C14N2H6SeS [P1] was studied in optB88-vdW, where its electron effective mass equals 0.46 m_0.